Simulation summary

1. AlGaIn2O6 (space group P-6m2), -2.25% (0001) biaxial strain, out-of-plane dimension fixed: DFT-PBE (remark: doubtful) hole conductivity effective mass (directional harmonic mean) 2.124 mₑ
2. Ta3SbO10 (space group Pm): PBE0@PBE calculated bandgap 3.4 eV
3. Si9C (space group Cm): DFT-PBE ΔHf 0.1 eV/atom
4. Mo4S5Se3 (space group Pm), Pm atomic arrangement with 55% mixed pairs: DFT (LDA) ΔHf -0.9 eV/atom
5. Co3ZnN (space group Pm-3m): MACE-MPA-0 (machine-learned potential) (remark: without LO-TO splitting) maximum zone-center phonon frequency (no LO-TO splitting) 447 cm⁻¹
6. Mn2SrBaO6 (space group P4/mmm): MACE-MPA-0 (machine-learned potential) (remark: not the ground state) V/N 12 Å3/atom
7. CdO (cadmium(II) oxide) (space group P4_2/mnm): DFT (LDA) lowest optical phonon frequency at Γ (imaginary shown as negative) 26.00 cm⁻¹
8. AlGa2InO6 (space group R3): DFT-PBE V/N 10 Å3/atom